Task: estimate the r2SCANh result for In1 La2 O6 Sc1 (space group P21/c).
Answer: calculated band gap 5.9 eV

Q: What does PBE give for As2 O6 Pd1 (space group P-31m)?
A: The calculated band gap is 0.0 eV.

Task: estimate the LDA result for Mn1 O6 Sr2 Ti1 (space group P4/mmm) (remark: not the ground state).
Answer: volume 11 Å³/atom

Task: estimate the r2SCAN result for Co3 Pt2 Si10 (space group C2/m).
Answer: volume 14 Å³/atom

Task: estimate the PBEsol result for Mo1 W1 (space group Cmmm).
Answer: longitudinal speed of sound in a polycrystal 5.738 km/s, transverse speed of sound in a polycrystal 3.075 km/s and elastic Debye temperature 409.6 K

Task: estimate the LDA result for Ca3SO6 (space group P21/m).
Answer: mean electron effective mass 0.55 m_e

Q: What does PET-OMAD-S (machine-learned potential) give for Ge3 Sn1 (space group P-4m2)?
A: The volume is 26 Å³/atom.

Task: estimate the WC result for Ag2 Au3 Cu7 (space group P-4m2).
Answer: calculated band gap 0.0 eV

Task: estimate the PBEsol result for Al4 As1 Sb3 (space group I-42m) (under biaxial strain of +2.4% in the (001) plane).
Answer: calculated band gap 0.7 eV

Task: estimate the PET-MAD-S 1.6 (machine-learned potential) result for Ca1 Mo1 O6 Ti1 (space group P312) (+2% [0001] uniaxial strain).
Answer: energy relative to the unstrained cell 1.368 meV/atom and uniaxial stress, positive in tension 1.710 GPa

Task: estimate the EAM (force field) result for Co3 Cu4 Ni1 (space group P4/mmm) (remark: without LO-TO splitting).
Answer: highest zone-center phonon frequency 302 cm-1

Task: estimate the PET-OMAD-S (machine-learned potential) result for C1 Si1 Ta2 (space group P4/mmm).
Answer: volume 14 Å³/atom

Task: estimate the r2SCAN result for Ba2 O9 Sr1 Ti3 (space group Cmmm) (+1.6% [100] uniaxial strain).
Answer: calculated band gap 2.1 eV

Task: estimate the PBE result for Na2PrTe2F (space group Cmmm).
Answer: formation energy -1.7 eV/atom

Q: What does MACE-MPA-0 (machine-learned potential) give for Fe2PtNi (space group R3m)?
A: The formation energy is 0.0 eV/atom.

Task: estimate the PBEsol result for Cd2 O6 Sn1 Ti1 (space group R3) (under biaxial strain of -0.8% in the (0001) plane).
Answer: volume 12 Å³/atom